Simulation summary

PET-OMAD-S (machine-learned potential) gives HfNbCu<sub>2</sub>Si<sub>4</sub> [P4mm, no. 99] a bulk modulus B<sub>0</sub> of 145 GPa.